DFT results

Crystal; Space group; System; Functional; Remark; Ionisation energy I at the semilocal level [eV]; E_vac − E_CBM (semilocal DFT) [eV]
Ge₅O(AsO₄)₆; R3̄; (112̄0) surface plane, atoms: as cut; r2SCAN+rVV10; -; 10.68; 7.06
AlWO₄; C2/m; (201̄) surface plane, against: TiO2; r2SCAN+rVV10; -; 6.98; 5.57
La2HfO5; Pnma; (010) surface, atoms: as cut; r2SCAN meta-GGA; -; 4.97; 0.38
corundum-type Mg₄Ta₂O₉; -; (0001) surface plane, atoms: as cut; r2SCAN meta-GGA; -; 2.69; -2.16
Cr2Hf2VReO16; P-1; (001) surface; r2SCAN+rVV10; the crystal distorts in a learned potential; 8.59; 6.41
stillwellite-type BaBAsO₅; -; (101̄0) surface plane; r2SCAN meta-GGA; -; 7.29; 2.71
CaPb₂CdTe₂O₁₂; P3̄; (0001) surface plane; r2SCAN+rVV10; -; 6.38; 4.66
Hg₃Cd₄O₆(OH)Cl; C2/m; (001) surface plane; r2SCAN+rVV10; the crystal distorts in a learned potential; 7.91; 6.85
BaSrO₂; R3̄m; (101̄4) surface plane; r2SCAN+rVV10; -; 3.64; 0.69
CsAl2SbTe2; P-4m2; (001) surface; r2SCAN+rVV10; -; 1.60; 0.17
Ba₁₂SrO₆(O₂)₇; I4/mmm; (001) surface plane; r2SCAN meta-GGA; "from the mean of two faces 1.0 eV apart; the crystal distorts in a learned potential"; 3.26; 1.37
AlSiTe; R3̄m; (0001) surface plane; r2SCAN+rVV10; -; 4.64; 3.47